DFT results

crystal  case  method  remark  result
clean (110) facet of Mo  trimethoxy(phenyl)silane adsorbed, 1.12 nm² cell  r2SCAN+rVV10  crowded by its periodic images  change in the cell's dipole moment on adsorption (positive if its positive end points outward) 1.01 e Å; adsorption-induced change in work function, ΔW -1.68 eV; zero-point energy correction to the adsorption energy -0.10 eV; harmonic-limit adsorption entropy at 250 °C, 1 bar -252 J/(mol K)
amorphous MoO3 with 4.1 × 10¹⁴ OH/cm² (model of Mo native oxide)  bis(cyclopentadienyl)dihydridomolybdenum adsorbed, 1.46 nm² cell  r2SCAN+rVV10  one patch of a glass that a learned potential made  change in the cell's dipole moment on adsorption (positive if its positive end points outward) 1.60 e Å; zero-point energy correction to the adsorption energy 0.17 eV; harmonic-limit adsorption entropy at 250 °C, 1 bar -204 J/(mol K)